[GGA-PBEsol] K₄CdCl₆ [R-3c], Zn_Cd center, site fraction 1/4: substitutional energy = 0.04 eV
[vdW-DF3-opt2] wurtzite-derived Mg₂SbN₃ (100), 15.4 Å thin film: EA = 3.60 eV
[SCAN+rVV10] LiZnCl₃, V_Cl[0] center (2-fold site) in a sheet, supercell size: 40 atoms, reference: pure elements (remark: doubtful: it includes the strain energy of another functional's geometry): defect formation energy = 4.00 eV
[TM] YZrN2 [P4/mmm], (110) surface, 9.4 Å film (remark: doubtful: it includes the strain energy of another functional's geometry): surface energy γ = 1.38 J/m^2
[r²SCAN] MgPb₃S₄ (11-20) [R-3m], 8.1 Å thin film: surface energy γ = 0.28 J/m^2
[r²SCAN] NbW₃Mo (010) [Fmm2], 9.0 Å thin film: D(E) averaged from about 0.2 eV below to about 0.2 eV above E_F = 0.750 states/eV per atom
[PET-OMAD-S (machine-learned potential)] MgCu₅ [P6/mmm], V_Cu[0] center (8-fold site), 36-atom host supercell, Cu-rich regime: defect formation energy = 1.00 eV
[r²SCAN] titanite-type CaGe₂O₅ [C2/c], Mg_Ge center (6-fold site), site fraction 1/8: lattice parameter a = 6.585 angstrom, unit cell dimension b = 8.835 angstrom, unit-cell edge length c = 7.082 angstrom, average of the 6 shortest interatomic distances from the doping site = 2.038 angstrom, relative change in volume per atom = 2.924 %